crystal & case & functional & remark & result \\
\hline
bare Ru(0001) slab & reaction [C6H5FN]* + Ru(tmm)(CO)3 → [C6H5FN]Ru(tmm)(CO)2* + CO (Ru(tmm)(CO)3 = tricarbonyl(trimethylenemethane)ruthenium) at a full inhibitor layer of FC6H4NH2 (bound by FC6H4NH2 → C6H5NF* + ½ H2; 2.5 per nm²), less one molecule per cell,, lateral cell area 1.57 nm², under 10 Pa of gas & transition-state theory on r2SCAN+rVV10 & not checked against measurements; from a constrained structure, not a true saddle; with estimated vibrations & log10 of the net rate per site in s⁻¹, ignoring competing reactions (150 °C) -7.8; log10 of the net rate per site in s⁻¹, ignoring competing reactions (250 °C) -6.6; log10 of the net rate per site in s⁻¹, ignoring competing reactions (350 °C) -5.7 \\
clean C54-TiSi$_2$(001) & reaction Hf(NMe2)4 → C8H23HfN4* + H* (by C-H scission; Hf(NMe2)4 = tetrakis(dimethylamido)hafnium) at a full inhibitor layer of butylphosphonic acid (bound by BuPO3H2 → PC4H10O3* + H*; 3.8 per nm²), less one molecule per cell,, lateral cell area 1.57 nm², under 10 Pa of gas & transition-state theory on optB88-vdW//r2SCAN+rVV10 & not checked against measurements; assumes that the H is carried off; the slab has a lower form; with estimated vibrations & log10 of the net rate per site in s⁻¹, ignoring competing reactions (150 °C) -5.9; log10 of the net rate per site in s⁻¹, ignoring competing reactions (250 °C) -6.2; log10 of the net rate per site in s⁻¹, ignoring competing reactions (350 °C) -6.3 \\
bare Cu(111) & reaction [C2F3O2]* + Ru(tmm)(CO)3 → [C2F3O2]Ru(tmm)(CO)2* + CO (Ru(tmm)(CO)3 = tricarbonyl(trimethylenemethane)ruthenium) at a full inhibitor layer of CF3COOH (bound by CF3COOH → C2O2F3* + ½ H2; 6.1 per nm²), 1.48 nm² cell, gas at 10 Pa & transition-state theory on rev-vdW-DF2//r2SCAN+rVV10 & not checked against measurements; a higher saddle may lie on the way; a spectator ligand has slipped on or left its metal; with estimated vibrations & log10 of the net rate per site in s⁻¹, ignoring competing reactions (150 °C) -32.1; log10 of the net rate per site in s⁻¹, ignoring competing reactions (250 °C) -26.2; log10 of the net rate per site in s⁻¹, ignoring competing reactions (350 °C) -22.1 \\
W(110), with half a layer of O in threefold hollows (2×1) & reaction [C4H9S]* + Hf(NMe2)4 → NMe2* + [C4H9S]Hf(NMe2)3 (Hf(NMe2)4 = tetrakis(dimethylamido)hafnium) at a full inhibitor layer of butanethiol (bound by BuSH → C4H9S* + ½ H2; 5.3 per nm²), 1.70 nm² cell, gas at 10 Pa & transition-state theory on optB88-vdW//r2SCAN+rVV10 & not checked against measurements; an inhibitor lifts off the surface, over an unknown barrier; from a constrained structure, not a true saddle; the final products' energy is unknown; with estimated vibrations & log10 of the net rate per site in s⁻¹, ignoring competing reactions (150 °C) -68.7; log10 of the net rate per site in s⁻¹, ignoring competing reactions (250 °C) -56.9; log10 of the net rate per site in s⁻¹, ignoring competing reactions (350 °C) -48.9 \\
Mo(110) with a (2×1) overlayer of 0.5 ML O in threefold hollow sites & reaction Ru(EtCp)2 → C14H17Ru* + H* (by C-H scission, on the surface's metal atoms; Ru(EtCp)2 = bis(ethylcyclopentadienyl)ruthenium) at a full inhibitor layer of aniline (bound by aniline → C6H6N* + ½ H2; 3.9 per nm²), less one molecule per cell,, lateral cell area 1.82 nm², under 10 Pa of gas & transition-state theory on rev-vdW-DF2//r2SCAN+rVV10 & not checked against measurements; assumes that the H is carried off; with estimated vibrations & log10 of the net rate per site in s⁻¹, ignoring competing reactions (150 °C) -10.5; log10 of the net rate per site in s⁻¹, ignoring competing reactions (250 °C) -8.7; log10 of the net rate per site in s⁻¹, ignoring competing reactions (350 °C) -7.4 \\
clean TiN(100) & reaction [C6H6N]* + WOCl4 → Cl* + [C6H6N]WOCl3 at a full inhibitor layer of aniline (bound by aniline → C6H6N* + ½ H2; 4.5 per nm²), lateral cell area 1.78 nm², under 10 Pa of gas & transition-state theory on optB88-vdW//r2SCAN+rVV10 & not checked against measurements; from a constrained structure, not a true saddle; in the adsorbed product the ligand only bridges to the surface; other bonds change too; the adsorbed precursor is ionized, so this holds only at about one per cell; the top may be a constrained point on the way into the layer; with estimated vibrations & log10 of the net rate per site in s⁻¹, ignoring competing reactions (250 °C) -10.1; log10 of the net rate per site in s⁻¹, ignoring competing reactions (400 °C) -8.2; log10 of the net rate per site in s⁻¹, ignoring competing reactions (550 °C) -7.0 \\
non-crystalline SiO$_2$ with 4.1 surface OH groups per square nanometer & reaction C10H23Si* + H2 → C10H24Si + H* at a full inhibitor layer of (dimethylamino)dimethyl(octyl)silane (bound by SiMe2(nOct)(NMe2) + H* → SiC10H23* + C2H7N; 2.8 per nm²), lateral cell area 1.45 nm², under 10 Pa of gas & transition-state theory on optB88-vdW//r2SCAN+rVV10 & r2SCAN+rVV10 missed its lab check on layers' densities and losses; crowded by its periodic images; one patch of a glass that a learned potential made; the reference surface relaxed to a lower form; the slab has a lower form & log10 of the net rate per site in s⁻¹, ignoring competing reactions (150 °C) -26.5; log10 of the net rate per site in s⁻¹, ignoring competing reactions (250 °C) -21.0; log10 of the net rate per site in s⁻¹, ignoring competing reactions (350 °C) -17.2; log10 of the net rate per site in s⁻¹, ignoring competing reactions (450 °C) -14.5 \\
a-Si$_3$N$_4$ slab terminated by NH$_2$ (4.3 nm⁻²) and NH (4.3 nm⁻²) & reaction [C9H21NO3Si]H* + HfCl4 → [C9H21NO3Si]HfCl3* + HCl at a full inhibitor layer of (3-aminopropyl)triethoxysilane (bound by APTES → SiC9H22NO3* + H*; 1.7 per nm²), lateral cell area 1.16 nm², under 10 Pa of gas & transition-state theory on optB88-vdW//r2SCAN+rVV10 & not checked against measurements; from a constrained structure, not a true saddle; its edge-sharing tetrahedra may be unusually reactive; one patch of a glass that a learned potential made; the products lie above the transition state; the reference layer relaxed to a lower form; the slab has a lower form; with estimated vibrations & log10 of the net rate per site in s⁻¹, ignoring competing reactions (150 °C) -6.4; log10 of the net rate per site in s⁻¹, ignoring competing reactions (250 °C) -2.5; log10 of the net rate per site in s⁻¹, ignoring competing reactions (350 °C) 0.0 \\
HfO$_2$($\bar{1}$11) (monoclinic, hydroxylated, terminal OH 2.3/nm², bridging OH 2.3/nm²) & reaction O-[C3H9Si]* + MoCl5 → O-MoCl4* + [C3H9Si]Cl at a full inhibitor layer of (dimethylamino)trimethylsilane (bound by SiMe3(NMe2) + H* → SiC3H9* + C2H7N; 3.1 per nm²), less one molecule per cell,, lateral cell area 1.31 nm², under 10 Pa of gas & transition-state theory on HSE06-D3(BJ)//r2SCAN+rVV10 & not checked against measurements; other bonds change too; the reference layer relaxed to a lower form; with estimated vibrations & log10 of the net rate per site in s⁻¹, ignoring competing reactions (250 °C) 4.0; log10 of the net rate per site in s⁻¹, ignoring competing reactions (400 °C) 3.4; log10 of the net rate per site in s⁻¹, ignoring competing reactions (550 °C) 2.5 \\
bare Co(0001) & reaction Ru(acac)2(CO)2 → Ru(acac)(CO)2* + acac* (Ru(acac)2(CO)2 = bis(acetylacetonato)dicarbonylruthenium), 1.47 nm² cell, gas at 10 Pa & transition-state theory on r2SCAN+rVV10 & this method missed its lab check on sticking probabilities; a higher saddle may lie on the way; crowded by its periodic images; the adsorbed molecule has a nearly broken bond & log10 of the net rate per site in s⁻¹, ignoring competing reactions (150 °C) 1.8; log10 of the net rate per site in s⁻¹, ignoring competing reactions (250 °C) 3.8; log10 of the net rate per site in s⁻¹, ignoring competing reactions (350 °C) 4.0; log10 of the net rate per site in s⁻¹, ignoring competing reactions (450 °C) 4.0 \\
hydroxylated rutile SnO$_2$(110) carrying 4.7 terminal OH per nm² and 4.7 bridging OH per nm² & reaction O-H* + HfCp(NMe2)3 → O-Hf(NMe2)3* + CpH (with further changes of bonds; HfCp(NMe2)3 = (cyclopentadienyl)tris(dimethylamido)hafnium), lateral cell area 1.29 nm², under 10 Pa of gas & transition-state theory on HSE06-D3(BJ)//r2SCAN+rVV10 & r2SCAN+rVV10 missed its lab check on sticking probabilities; a higher saddle may lie on the way; a lower path may exist; an electron probably moves on adsorption; other bonds change too; sensitive to the slab's thickness; with estimated vibrations & log10 of the net rate per site in s⁻¹, ignoring competing reactions (150 °C) -6.1; log10 of the net rate per site in s⁻¹, ignoring competing reactions (250 °C) -5.8; log10 of the net rate per site in s⁻¹, ignoring competing reactions (350 °C) -5.6; log10 of the net rate per site in s⁻¹, ignoring competing reactions (450 °C) -5.4 \\
hydrogen-passivated Si$_{0.5}$Ge$_{0.5}$(100)-(2×1) surface with a single H on every dimer atom & reaction Ru(dmbd)(CO)3 → Ru(dmbd)(CO)2* + CO (Ru(dmbd)(CO)3 = tricarbonyl(2,3-dimethylbutadiene)ruthenium), lateral cell area 1.22 nm², under 10 Pa of gas & transition-state theory on r2SCAN+rVV10 & this method missed its lab check on sticking probabilities; one random arrangement of the alloy; with estimated vibrations & log10 of the net rate per site in s⁻¹, ignoring competing reactions (150 °C) -13.5; log10 of the net rate per site in s⁻¹, ignoring competing reactions (250 °C) -11.0; log10 of the net rate per site in s⁻¹, ignoring competing reactions (350 °C) -9.2; log10 of the net rate per site in s⁻¹, ignoring competing reactions (450 °C) -8.0 \\
bare Pt(111) slab & reaction [C4H7O]* + MoCl5 → Cl* + [C4H7O]MoCl4* at a full inhibitor layer of butanal (bound by butanal → C4H7O* + ½ H2; 5.4 per nm²), lateral cell area 1.67 nm², under 10 Pa of gas & transition-state theory on optB88-vdW//r2SCAN+rVV10 & not checked against measurements; an unconfirmed saddle; the adsorbed precursor is ionized, so this holds only at about one per cell; the product can fall back, so it assumes a further step that takes 1 s; the reference layer relaxed to a lower form; with estimated vibrations & log10 of the net rate per site in s⁻¹, ignoring competing reactions (250 °C) -24.0; log10 of the net rate per site in s⁻¹, ignoring competing reactions (400 °C) -21.7; log10 of the net rate per site in s⁻¹, ignoring competing reactions (550 °C) -20.2 \\
non-crystalline Al$_2$O$_3$ with 7.2 surface OH groups per square nanometer & reaction MoCl5 → MoCl4* + Cl* at a full inhibitor layer of benzoic acid (bound by PhCOOH + OH* → C7H5O2* + H2O; 4.5 per nm²), lateral cell area 1.11 nm², under 10 Pa of gas & transition-state theory on optB88-vdW//r2SCAN+rVV10 & not checked against measurements; from a constrained structure, not a true saddle; one patch of a glass that a learned potential made; the final products' energy is unknown; the slab has a lower form; with estimated vibrations & log10 of the net rate per site in s⁻¹, ignoring competing reactions (250 °C) -44.3; log10 of the net rate per site in s⁻¹, ignoring competing reactions (400 °C) -35.0; log10 of the net rate per site in s⁻¹, ignoring competing reactions (550 °C) -29.0 \\
bare TiC(100) & reaction [C4H9S]* + Hf(NMe2)4 → NMe2* + [C4H9S]Hf(NMe2)3 (Hf(NMe2)4 = tetrakis(dimethylamido)hafnium) at a full inhibitor layer of butanethiol (bound by BuSH → C4H9S* + H*; 2.5 per nm²), 1.21 nm² cell, gas at 10 Pa & transition-state theory on rev-vdW-DF2//r2SCAN+rVV10 & not checked against measurements; from a constrained structure, not a true saddle; the separated products may be too high; the true top may be higher; with estimated vibrations & log10 of the net rate per site in s⁻¹, ignoring competing reactions (150 °C) -12.1; log10 of the net rate per site in s⁻¹, ignoring competing reactions (250 °C) -10.8; log10 of the net rate per site in s⁻¹, ignoring competing reactions (350 °C) -10.0 \\
wurtzite CoO(0001) with 5.7 bridging OH per nm² (a model of cobalt's native oxide) & reaction Ru(tmm)(CO)3 → Ru(tmm)(CO)2* + CO (Ru(tmm)(CO)3 = tricarbonyl(trimethylenemethane)ruthenium) at a full inhibitor layer of 3-hexyne (bound by hexyne + H* → C6H11*; 2.8 per nm²), less one molecule per cell,, 1.40 nm² cell, gas at 10 Pa & transition-state theory on r2SCAN+rVV10 & not checked against measurements; an unconfirmed saddle; with estimated vibrations & log10 of the net rate per site in s⁻¹, ignoring competing reactions (150 °C) -13.4; log10 of the net rate per site in s⁻¹, ignoring competing reactions (250 °C) -11.0; log10 of the net rate per site in s⁻¹, ignoring competing reactions (350 °C) -9.3 \\
amorphous Si$_2$N$_2$O slab bearing NH$_2$ (1.7 nm⁻²), OH (3.4 nm⁻²) and NH (3.4 nm⁻²) & reaction Ru(PhEt)(Et-chd) → Ru(PhEt)* + Et-chd (Ru(PhEt)(Et-chd) = (1-ethyl-1,4-cyclohexadiene)(ethylbenzene)ruthenium), lateral cell area 1.18 nm², under 10 Pa of gas & transition-state theory on r2SCAN+rVV10 & this method missed its lab check on sticking probabilities; a lower path may exist; an upper limit; from a constrained structure, not a true saddle; its edge-sharing tetrahedra may be unusually reactive; one patch of a glass that a learned potential made; the slab has a lower form; with estimated vibrations & log10 of the net rate per site in s⁻¹, ignoring competing reactions (150 °C) -22.8; log10 of the net rate per site in s⁻¹, ignoring competing reactions (250 °C) -18.8; log10 of the net rate per site in s⁻¹, ignoring competing reactions (350 °C) -16.2; log10 of the net rate per site in s⁻¹, ignoring competing reactions (450 °C) -14.2 \\
model ruthenium native oxide, disordered RuO$_2$ on Ru(0001), OH density 3.8 per nm² & reaction Ru(EtCp)2 → C14H17Ru* + H* (by C-H scission; Ru(EtCp)2 = bis(ethylcyclopentadienyl)ruthenium) at a full inhibitor layer of acetylacetone (enol) (bound by Hacac + OH* → C5H7O2* + H2O; 2.5 per nm²), less one molecule per cell,, lateral cell area 1.57 nm², under 10 Pa of gas & transition-state theory on r2SCAN+rVV10 & not checked against measurements; one patch of a glass that a learned potential made; the product can fall back, so it assumes a further step that takes 1 s; with estimated vibrations & log10 of the net rate per site in s⁻¹, ignoring competing reactions (150 °C) -9.2; log10 of the net rate per site in s⁻¹, ignoring competing reactions (250 °C) -10.0; log10 of the net rate per site in s⁻¹, ignoring competing reactions (350 °C) -10.7 \\
amorphous MoO$_3$ slab with a surface OH density of 4.1 per nm², modeling the native oxide on molybdenum & reaction C2H3O2* + H2O → AcOH + OH* at a full inhibitor layer of acetic acid (bound by AcOH + OH* → C2H3O2* + H2O; 4.1 per nm²), lateral cell area 1.46 nm², under 10 Pa of gas & transition-state theory on optB88-vdW//r2SCAN+rVV10 & r2SCAN+rVV10 missed its lab check on layers' densities and losses; an upper limit; from a constrained structure, not a true saddle; one patch of a glass that a learned potential made; the loss may only thin the layer; with estimated vibrations & log10 of the net rate per site in s⁻¹, ignoring competing reactions (150 °C) 0.9; log10 of the net rate per site in s⁻¹, ignoring competing reactions (250 °C) 1.4; log10 of the net rate per site in s⁻¹, ignoring competing reactions (350 °C) 1.7; log10 of the net rate per site in s⁻¹, ignoring competing reactions (450 °C) 1.9 \\